Simulation summary

Q: What does r2SCAN+rVV10 with HSE06 band edges give for a cubic ScPtSb (110)/cubic PbSe (110) heterostructure?
A: The valence offset (film less substrate) is 1.13 eV and the conduction offset (film less substrate) is 1.60 eV.

Task: estimate the r2SCAN+rVV10 with HSE06 band edges result for hexagonal Zr (10-11)/TiO2 (110) (P4_2/mnm) (remark: this method failed a lab check: a barrier's change between two metals on one substrate).
Answer: electron barrier 0.375 eV and hole barrier 3.00 eV

Task: estimate the r2SCAN+rVV10 with HSE06 band edges result for hexagonal NbSi2 (10-10)/tetragonal ZrO2 (101) (remark: this method failed a lab check: a barrier's change between two metals on one substrate).
Answer: electron barrier 1.49 eV and hole barrier 4.20 eV

Task: estimate the r2SCAN+rVV10 result for tetragonal Cu2CdSiTe4 (001) on a cubic SrTiO3 (100) substrate.
Answer: work of separation 0.647 J/m², shortest distance across 1.91 Å and interface dipole 2.03 eV

Q: What does HSE06 give for BaGe2 (Pnma)?
A: The theoretical least direct gap is 1.07 eV and the theoretical band gap with spin-orbit coupling is 0.93 eV.
In experiments on it, the band gap is 1.0 eV (orthorhombic).

Q: What does r2SCAN+rVV10 with HSE06 band edges give for tetragonal CuAl2 (110)/monoclinic Y2SiO5 (11-1) (remark: this method failed a lab check: a barrier's change between two metals on one substrate)?
A: The electron barrier is 1.98 eV and the hole barrier is 4.58 eV.

Task: estimate the r2SCAN+rVV10 result for Cmc21 Si2N2O(110) on Pnnm InS(010).
Answer: work of separation 1.03 J/m², shortest distance across 2.17 Å and interface dipole -0.215 eV

Q: What does r2SCAN+rVV10 give for monoclinic HfO2 (10-1) on an orthorhombic Ag3PS4 (110) substrate?
A: The work of separation is 0.612 J/m², the shortest distance across is 2.28 Å and the interface dipole is -0.479 eV.